Calculated properties

Compound, Space group, System, Method, Remark, Result
C13H11ClCuN3, No. 36, "vacant Cu site, at the chemical potentials of the host's decomposition phases", r²SCAN+rVV10 with HSE06 band edges, further charges may be stable, ΔH_f (E_F = E_VBM + E_g/2) 0.67 eV
AgCu2PSe4, No. 121, "(101) surface plane, outermost layer half a plane of Ag, subsurface Se, from the bulk band edges", HSE06, -, ionization potential 5.21 eV
C, Fd-3m, Be on C's site next to Sn on C's site, HSE06, -, net magnetic moment of the defect with charge +1 1 μB; net magnetic moment of the defect with charge 0 0 μB; net magnetic moment of the defect with charge -1 1 μB; net magnetic moment of the defect with charge -2 0 μB
Ba2SiSe4, No. 11, interstitial Si, HSE06, -, charge-state transition level (4+/2+) referenced to the VBM 0.12 eV; charge-state transition level (4+/2+) under the CBM 3.13 eV; charge-state transition level (2+/0) referenced to the VBM 1.46 eV; charge-state transition level (2+/0) under the CBM 1.79 eV; acceptor ionization energy (0/1−) 1.90 eV; charge-state transition level (0/1−) under the CBM 1.35 eV
Y5Sb4S, No. 87, "(100) surface plane, outermost layer YS, subsurface YSb and, on the other side, outermost layer YSb, subsurface Sb", r²SCAN+rVV10, -, averaged surface energy E_surf 0.98 J/m2; mean surface stress (f_xx + f_yy)/2 (tension positive) 0.6 N/m
Mg5ZnO6, No. 12, "Cl replacing O, Wyckoff 8j, (x, y, z) = (0.25, 0.17, 0.25), defect E_f minimized over growth conditions", r²SCAN with HSE06 band edges, -, ΔH_f (E_F = E_VBM + E_g/2) 2.78 eV
SnGe2As3, No. 12, -, HSE06, -, calculated monolayer band gap 1.81 eV
CoSn2O5, No. 63, "(110) surface plane, outermost layer 2 O, subsurface O, from the bulk band edges", r²SCAN+U, -, EA 4.65 eV
wolframite-type ScNbO4, -, interstitial Sc, r²SCAN with HSE06 band edges, -, luminescence band width at 300 K for capture of a hole by the defect with charge +2 0.47 eV
PuSbTe, P4/nmm, "(001) surface, ending in Te over Pu", r²SCAN+rVV10, -, "shift of the outer Te atoms toward the vacuum, relative to the slab midplane 0.08 Å"
ScAlN2, No. 26, "(100) surface plane, outermost layer ScN, subsurface AlN, from the bulk band edges", r²SCAN, -, EA -0.12 eV
TbBi2O4Br, P4/mmm, "(102) surface, ending in O over O and Bi", r²SCAN, -, surface formation energy 0.59 J/m2
Rb7Au5O2, No. 71, "(101) surface plane, outermost layer half a plane of Rb, subsurface Au", r²SCAN, -, surface formation energy 0.23 J/m2
Y3ScAl8, No. 160, "(0001) surface plane, outermost layer Y, subsurface Al and Sc", r²SCAN, -, E_vac − E_F 3.13 eV
Mo0.744Sn0.256S2, No. 160, disordered solid solution, r²SCAN+rVV10, "The semilocal gap was 0.12 eV narrower at other k-points than at the end members' valleys, so the gap is too wide by about that", mean first-shell distance R for Mo–S pairs 2.42 Å; mean first-shell distance R for Sn–S pairs 2.58 Å
Y3InO6, No. 148, Mg replacing Y, r²SCAN with HSE06 band edges, further charges may be stable, full width at half maximum of the emission band at 300 K for electron capture at charge 0 0.63 eV
NASICON-type BaZr4(PO4)6, -, self-trapped hole polaron, r²SCAN, -, trapping energy E_trap 1.08 eV; energy level above the valence band maximum 2.62 eV; lattice distortion energy 1.54 eV
Cu2CdGeTe2Se2, C2, self-trapped electron, r²SCAN+rVV10, no self-trapped carrier was found, trapping energy E_trap 0.00 eV
covellite CuS, No. 194, "(10-11) surface plane, outermost layer S (out of CuS), subsurface CuS and Cu and, on the other side, outermost layer Cu (out of CuS), subsurface Cu, CuS2, CuS2, Cu, CuS and CuS", r²SCAN, -, averaged surface energy E_surf 0.54 J/m2; mean surface stress (f_xx + f_yy)/2 (tension positive) 0.5 N/m
SrPb, Cmcm, "(110) surface, ending in Sr over Pb", r²SCAN, -, surface formation energy 0.70 J/m2
Fe3Ga4, No. 12, "(001) surface plane, outermost layer 2 Ga, subsurface Fe", r²SCAN, -, atom-projected moment m of the Fe atoms closest to the surface 2.90 μB
Ba2ScO3F, I4mm, "Sc vacancy, in the growth that favours it most", r²SCAN with HSE06 band edges, -, "formation energy (charge +3, Fermi level at VBM) 1.90 eV; formation energy (charge +2, Fermi level at VBM) 2.42 eV; formation energy (charge +1, Fermi level at VBM) 3.16 eV; formation energy (charge 0, Fermi level at VBM) 4.56 eV; formation energy (charge -1, Fermi level at VBM) 6.09 eV; formation energy (charge -2, Fermi level at VBM) 6.80 eV"
NbRhPt4, No. 65, "(001) surface plane, outermost layer NbPt2, subsurface RhPt2", r²SCAN, -, E_vac − E_F 5.02 eV
diamond-cubic Ge, No. 227, "interstitial B diffusion, +1 charge state", HSE06, -, E_mig for 3D diffusion 0.58 eV
Y2Pd2In, No. 127, "(110) surface plane, outermost layer Y, subsurface 2 In", r²SCAN, -, E_vac − E_F 3.45 eV
Dy2ZrS5, No. 62, "(100) surface plane, outermost layer half a plane of Zr2S2, subsurface 2 S, from the bulk band edges", r²SCAN, 4f levels left out, ionization potential 5.54 eV
Bi10O12(SeO4)3, No. 5, "Li interstitial defect, at the chemical potentials of the host's decomposition phases", r²SCAN with HSE06 band edges, further charges may be stable, "formation energy (charge +1, Fermi level at VBM) -0.90 eV"
SrS2, I4/mcm, interstitial H, r²SCAN with HSE06 band edges, -, "zero-phonon energy for electron capture at a centre of charge 0 1.72 eV; d_FC (electron capture, initial charge state 0) 0.45 eV; mean phonon energy E_ph for capture of an electron by the 0 charge state 30 meV; lower bound on the HR factor for electron capture at charge 0 15.1; classical barrier for nonradiative electron capture in the 0 charge state 0.90 eV; PL band maximum ħω_max for radiative capture of a CBM electron in charge state 0 1.27 eV"
zinc-blende ZnTe, -, "interstitial Ge diffusion, neutral", r²SCAN, "The lowest form's or the saddle's largest moves, in the smaller cell and then in HSE06, add up to over 0.8 Å, so HSE06's value is less sure; this method missed its lab check", barrier to long-range migration in 3D 0.45 eV
2H-CuCrO2, -, "(11-20) surface plane, outermost layer CuCrO2, subsurface CuCrO2", r²SCAN+U, -, "shift of the outer Cu atoms toward the vacuum, relative to the slab midplane -0.18 Å; shift of the outer O atoms toward the vacuum, relative to the slab midplane -0.05 Å; shift of the outer Cr atoms toward the vacuum, relative to the slab midplane -0.16 Å"
Zn2SnSiN4, No. 31, "P replacing Si, at the chemical potentials of the host's decomposition phases", r²SCAN with HSE06 band edges, -, "formation energy (charge +1, Fermi level at VBM) -1.42 eV; formation energy (charge 0, Fermi level at VBM) 1.10 eV"
Cu5Sc5O13, No. 1, "(211) surface plane, outermost layer O, subsurface 2 O, from the bulk band edges", r²SCAN, -, EA 5.00 eV